First-principles data

BiZr2Se6 (space group C2/m); r2SCAN+rVV10; nearest neighbours (Zr–Se): 2.68 Å; nearest neighbours (Bi–Se): 2.88 Å
Gd2FeCo2 (space group Immm); r2SCAN; permittivity at 633 nm (ε1): -1.1; permittivity at 633 nm (ε2): 19
C28H26Cu2N6S4 (space group P-1); HSE06; theoretical band gap: 1.67 eV
PaPt2Zn (space group R-3m); r2SCAN; field gradient Vzz (Zn): 7.22 ×10²¹ V/m²; field gradient's asymmetry (Zn): 0.00; quadrupole coupling size (Zn): 21.3 MHz; highest NQR line (Zn): 6.39 MHz